Calculated properties

Ca2CrO4 in C2; r2SCAN+U; electrons per atom (filled shells, Cr 3d): 4.0; band centre from the valence band top (filled shells, Cr 3d): -3.43 eV; electrons per atom (filled shells, O 2p): 5.1; band centre from the valence band top (filled shells, O 2p): -2.81 eV
CuMnTi$_{6}$ in I4/mmm; r2SCAN; electrons per atom (filled shells, Ti 3d): 3.0; band centre from the Fermi level (filled shells, Ti 3d): -1.31 eV; electrons per atom (filled shells, Mn 3d): 6.1; band centre from the Fermi level (filled shells, Mn 3d): -1.33 eV; electrons per atom (filled shells, Cu 3d): 9.6; band centre from the Fermi level (filled shells, Cu 3d): -3.75 eV
Sn$_{2}$TlCl$_{6}$ in C2/m; r2SCAN+rVV10; electrons per atom (filled shells, Cl 3p): 5.4; band centre from the Fermi level (filled shells, Cl 3p): -3.18 eV
Ni5Ga2Sn in I4/mmm; r2SCAN; electrons per atom (filled shells, Ni 3d): 8.9; band centre from the Fermi level (filled shells, Ni 3d): -1.98 eV; electrons per atom (filled shells, Ga 4s): 1.1; band centre from the Fermi level (filled shells, Ga 4s): -7.91 eV; electrons per atom (filled shells, Ga 4p): 2.5; band centre from the Fermi level (filled shells, Ga 4p): -4.81 eV